DD-PBE0 on HSE06 geometries gives the complex formed by a vacant Ga site and a Ge substitutional on Ga in wurtzite gallium mononitride (P6_3mc, No. 186) (charge 0, spin 1, about C1 symmetry, nucleus: Ga with 4 N at 1.92 to 1.97 Å, 4.76 Å from the atom with the most spin) a nuclear quadrupole coupling constant (NQCC) of gallium-69 of -13.4 MHz and a ∫(ρ↑ − ρ↓) dV over the atom's Voronoi cell of -0.004 electrons.